First-principles data

Co$_{9}$Cr$_{2}$Ti (space group P4/mmm, tetragonal)
functional: MACE-MPA-0 (machine-learned potential)
Hill shear modulus: 107.8 GPa
VRH Young's modulus: 272.7 GPa
stiffness matrix element C11: 284.4 GPa
stiffness matrix element C12: 139.2 GPa
stiffness matrix element C13: 149.2 GPa
stiffness matrix element C33: 293.7 GPa

CrCsS$_{2}$O$_{8}$ (space group P$\bar{3}$, trigonal)
functional: GGA-PBEsol
Hill shear modulus: 24.61 GPa
VRH Young's modulus: 58.47 GPa
stiffness matrix element C11: 79.29 GPa
stiffness matrix element C12: 9.20 GPa
stiffness matrix element C13: 19.33 GPa
stiffness matrix element C33: 37.88 GPa